{"compound": "Pca2_1 HfO2 (010) slab in vacuum (2 cation layers)", "system": "polar axis along c, clean surfaces", "method": "one-shot HSE06 on r2SCAN+rVV10 orbitals and geometries", "remark": "this method missed its lab check; the k-mesh can miss a band edge", "mean bulk-based ionization potential (IP) of the top and bottom surfaces [eV]": 8.27}
{"compound": "Pca2_1 Hf0.5Zr0.5O2 (101) slab in vacuum (8 cation layers)", "system": "polar axis: c, ordering: alternate Hf and Zr planes, adsorbates: none", "method": "one-shot HSE06 on r2SCAN+rVV10 orbitals and geometries", "remark": "not checked against measurements; the k-mesh can miss a band edge", "ionization energy I at the face with positive polarization charge [eV]": 5.34, "ionization energy of the negative polar surface [eV]": 7.46, "χ (P⁺ surface) [eV]": 1.45, "electron affinity (EA) on the face with negative polarisation charge [eV]": 3.57, "calculated energy gap (counting any surface states) [eV]": 3.89}
{"compound": "freestanding (-111)-oriented monoclinic ZrO2 (P21/c) thin film with a thickness of 5 cation layers", "system": "5 H2O adsorbed on each surface per 44 Å² cell", "method": "one-shot HSE06 on r2SCAN+rVV10 orbitals and geometries", "remark": "this method missed its lab check; some molecules are loosely bound and turn easily; sensitive to the arrangement of H; the k-mesh can miss a band edge", "mean bulk-based ionization potential (IP) of the top and bottom surfaces [eV]": 6.49}
{"compound": "freestanding rutile-type TiO2 (P42/mnm) nanosheet with (001) faces and a thickness of 10 cation layers", "system": "biaxially strained by -2%, no adsorbates", "method": "r2SCAN+rVV10", "remark": "the same calculation in HSE06 missed its lab check; the k-mesh can miss a band edge", "E_vac − E_VBM(bulk) on the side with the higher vacuum level [eV]": 6.06, "IE from the bulk valence band edge (lower-E_vac face) [eV]": 6.05}
{"compound": "substrate-free alpha-Al2O3 film (R-3c corundum) with (0001) orientation and 8 layers of cations", "system": "top and bottom surfaces each with 1 NH3 added per 20 Å², Miller indices of the 4.8 × 4.8 × 13.0 Å cell", "method": "r2SCAN+rVV10", "remark": "the same calculation in HSE06 missed its lab check; sensitive to the arrangement of H; the k-mesh can miss a band edge", "mean bulk-based ionization potential (IP) of the top and bottom surfaces [eV]": 2.85}